trigonal TaNbCrMoC2 in P3m1, #156, 1/1 superlattice by DFT (r2SCAN) -> volume 12.6 Å3/atom
orthorhombic HfCoB3 in Cmcm, #63 by vdW-DF2 -> volume 9.6 Å3/atom